According to LDA, P replacing C (site 3 of 8) in TaNbC2 in R3m (12.5% P) has a density of states within about 0.4 eV of the Fermi level of 0.369 states/eV per atom.